First-principles data

AuInTe$_2$ (P$\bar{4}$m2) was studied in r2SCAN, where its shear modulus equals 15 GPa and its Young's modulus equals 42 GPa. Within r²SCAN+rVV10, CuAl$_2$SbTe$_2$ (I$\bar{4}$m2) is found to have a shear modulus of 28 GPa and a Young's modulus of 73 GPa. Hf4MoC5 (I4/m) was studied in r2SCAN, where its shear modulus equals 198 GPa and its Young's modulus equals 475 GPa. Within r2SCAN, GeSi$_2$ (Imma) is found to have a shear modulus of 65 GPa and a Young's modulus of 156 GPa. MgCd$_2$BeTe$_4$ (I$\bar{4}$) was studied in PBEsol, where its shear modulus equals 17 GPa and its Young's modulus equals 46 GPa. Cs$_4$GeTe$_4$ (P$\bar{4}$3n) was studied in r²SCAN+rVV10, where its shear modulus equals 5 GPa and its Young's modulus equals 12 GPa. GdCrAs$_{30}$Te$_{16}$Se$_{32}$ (Cm) was studied in r²SCAN+rVV10, where its shear modulus equals 19 GPa and its Young's modulus equals 46 GPa. Within r2SCAN, V$_{48}$Ga$_{15}$BC$_{15}$N (P1) is found to have a shear modulus of 97 GPa and a Young's modulus of 251 GPa. MoZn$_2$Al$_5$ (P3) was studied in r2SCAN, where its shear modulus equals 67 GPa and its Young's modulus equals 170 GPa. Hg2Cd6ZnTe3Se6 (Imm2) was studied in r²SCAN+rVV10, where its shear modulus equals 15 GPa and its Young's modulus equals 41 GPa. Cs$_2$Mg$_2$CoSb$_3$O$_{12}$ (P$\bar{1}$) was studied in r2SCAN, where its shear modulus equals 36 GPa and its Young's modulus equals 94 GPa. MgZnSi$_2$O$_6$ (R3) was studied in r2SCAN, where its shear modulus equals 110 GPa and its Young's modulus equals 281 GPa. Within r2SCAN, EuPt$_4$Ge$_{12}$ (Im$\bar{3}$) is found to have a shear modulus of 17 GPa and a Young's modulus of 50 GPa. Mo$_2$SiSe$_2$S$_4$ (Cmm2) was studied in r²SCAN+rVV10, where its shear modulus equals 18 GPa and its Young's modulus equals 46 GPa. Within r²SCAN+U, Ge$_7$V$_3$O$_{20}$ (Cmmm) is found to have a shear modulus of 145 GPa and a Young's modulus of 365 GPa. Within r2SCAN, Ta$_2$Si$_3$As (Cmcm) is found to have a shear modulus of 100 GPa and a Young's modulus of 251 GPa. Within LDA, RuZn (P4/nmm) is found to have a shear modulus of 93 GPa and a Young's modulus of 242 GPa. Within r2SCAN, Ca$_2$Ge$_4$O$_9$ (P$\bar{1}$) is found to have a shear modulus of 31 GPa and a Young's modulus of 78 GPa. Within r2SCAN, KYZrO$_4$ (P$\bar{4}$2$_1$m) is found to have a shear modulus of 45 GPa and a Young's modulus of 116 GPa. Ti3W3Re3Pd (P4/mmm) was studied in r2SCAN, where its shear modulus equals 119 GPa and its Young's modulus equals 310 GPa. kalininite (zinc thiochromite) was studied in r2SCAN, where its shear modulus equals 47 GPa and its Young's modulus equals 121 GPa. Ti$_6$MnCu$_4$Cd$_2$ (I4/mmm) was studied in r2SCAN, where its shear modulus equals 52 GPa and its Young's modulus equals 136 GPa. Within r2SCAN, CoIrSi2 (P21/m) is found to have a shear modulus of 119 GPa and a Young's modulus of 304 GPa. Within LDA, SrZn$_3$Al$_2$ (Cmmm) is found to have a shear modulus of 45 GPa and a Young's modulus of 110 GPa. Within r2SCAN, Co$_4$Si$_3$B (R3) is found to have a shear modulus of 121 GPa and a Young's modulus of 311 GPa. BaLuYSn$_2$Se (Amm2) was studied in r²SCAN+rVV10, where its shear modulus equals 35 GPa and its Young's modulus equals 88 GPa. Within r2SCAN, Cd$_6$Zn(SH)S$_6$Cl (Pmn2$_1$) is found to have a shear modulus of 14 GPa and a Young's modulus of 36 GPa. Ta$_4$C$_5$ (I4/m) was studied in r2SCAN, where its shear modulus equals 172 GPa and its Young's modulus equals 424 GPa. UCr$_4$C$_4$ (I4/m) was studied in PBEsol, where its shear modulus equals 135 GPa and its Young's modulus equals 342 GPa. Within r2SCAN, SrTa$_2$O$_6$ (strontium metatantalate) (P4/mmm) is found to have a shear modulus of 101 GPa and a Young's modulus of 263 GPa. Within r²SCAN+rVV10, AlZrTe (P4/nmm) is found to have a shear modulus of 50 GPa and a Young's modulus of 127 GPa. Ra$_5$BiSc$_2$O$_7$ (P4/mmm) was studied in r2SCAN, where its shear modulus equals 36 GPa and its Young's modulus equals 91 GPa.